Computed values

InGaZnO4 (amorphous, quench rate = 3 K/ps), Zn atom (bonded to 4 O; 3.48 Å from the defect) at interstitial H (charge -1; as a hydroxyl; nearest metals Zn at 2.3 Å, Ga at 2.3 Å, In at 2.5 Å, Ga at 2.8 Å and In at 2.8 Å) by HSE06 on r2SCAN geometries (remark: such values missed their lab check; a learned potential made the glass; it may ionize in a larger cell; metals trap two of the electrons, and in HSE06 such forms are almost never as stable as charge +1) => C_Q (e²qQ/h) of ⁶⁷Zn 6.0 MHz